DFT results

## the reaction Ir(cod)* → Ir(cyclo[CCH2CH2CHCHCH2CH2CH])* + H* on Ir(111), cod: 1,5-cyclooctadiene
non-spin-polarized r2SCAN+rVV10//rev-vdW-DF2 in VASP results
remark: the same calculation in rev-vdW-DF2 missed its lab check; these minima needn't be the lowest
Ea (forward, from the last local minimum before the TS): 0.130 eV
reverse activation barrier from the local minimum immediately after the transition state: 0.692 eV

## α-quartz SiO2 [P3221], Os on Si's site, net spin 2 μB at charge 0 and 3 μB at charge -1, in a metastable form at charge 0
DD-r2SCAN results
mass-weighted displacement ΔQ between charge states 0 and -1: 3.13 amu^½ Å
peak atomic displacement for the 0/-1 charge-state pair: 0.30 angstrom

## H/Si(100)-(2×1) with H-Si-Si-H dimers, etch step (*Si)2(*SiH)SiH + HCl(g) → (*Si)2SiHCl + *SiH2 (HCl breaking the Si-Si dimer bond; biaxially strained by +2%), simulation box with 1.23 nm² in-plane area
r2SCAN+rVV10 results
zero-point energy correction to the barrier relative to the adsorbed reactant: -0.04 eV
ΔE_ZPE of the transition state vs. separated reactants: -0.02 eV
ΔZPE for reactant adsorption: 0.01 eV
zero-point energy correction to the reaction energy relative to the separated reactants: 0.07 eV

## NbAs [I41md], free-standing 1.13 nm thick (112) film, 10 atomic layers, unlike faces with the top one Nb-terminated, 300 K, current along [11-1]
RPBE on rescaled r2SCAN geometries results
remark: not checked against measurements; functionals differ widely on its moments
conductance per unit width in the ballistic limit (Fermi energy shifted by -0.2 eV): 1.56 G₀/nm
conductance per unit width in the ballistic limit (Fermi energy shifted by -0.1 eV): 2.26 G₀/nm
conductance per unit width in the ballistic limit (Fermi energy shifted by +0.1 eV): 2.98 G₀/nm
conductance per unit width in the ballistic limit (Fermi energy shifted by +0.2 eV): 2.81 G₀/nm

## H at the Ru(0001)/Ta-terminated WC-type TaN(0001) coincidence interface, one solute atom per 1.01 nm², with TaN strained 2.2% and 2.2% to fit a 16:13 surface-cell match at 13.9° rotation
r2SCAN results
remark: not checked against measurements; an idealized interface, with no sites tried inside the TaN; the host has moments that may be an artifact; the conductor would break within itself first
bulk-to-free-surface segregation energy of an interstitial solute in ruthenium, onto the Ru fracture surface (negative ⇒ segregation favoured): -0.97 eV

## SiO₂-covered Si(001) (model #2), O atom (bonded to 2 Si at 1.61 to 1.66 Å with an angle of 148°; 3.4 Å from the defect's centre; 1.3 Å into the amorphous SiO2 from the interface) at a Si dangling bond (backed by three Si, a model of the Pb1 centre) (charge -1; 0.9 Å into the Si from the interface) in a stack
PBEsol ΔSCF on HSE06 geometries results
remark: atoms' shifts narrowly missed their lab check; one small model of the interface
ΔBE (O 1s, same atom, with defect minus without): -0.65 eV
O 1s binding-energy shift excluding final-state screening, vs. the same atom with no defect: -0.60 eV
final-state term of ΔEB(O 1s) relative to the same atom in the defect-free model: -0.05 eV

## monoclinic HfO₂ [#14], N_O-Hᵢ complex, O site type: 3 × Hf at mean 2.08 Å, spin polarization 0 μB at q = +2 and 1 μB at q = +1
HISS results
remark: one charge is never the lowest (negative U)
mass-weighted displacement ΔQ between charge states +2 and +1: 4.72 amu^½ Å
peak atomic displacement for the +2/+1 charge-state pair: 0.61 angstrom

## scission of surface-bound CH₃CH into surface-bound CH₃ and CH on Mo(321)
optB88-vdW//rev-vdW-DF2 results
remark: the same calculation in rev-vdW-DF2 missed its lab check
ETS − EIS, with the adsorbed reactant as initial state: 0.82 eV